diffusion of manganese along the Σ3 (111)[1-10] symmetrical tilt grain boundary in face-centered cubic copper by GGA-PBEsol (remark: the same calculation in r2SCAN missed its lab check) → energy of the substitutional Mn above the most stable state of Mn there 0.00 eV, energy of the pair of substitutional Mn and a vacancy on Cu sites above the most stable state of Mn there 1.27 eV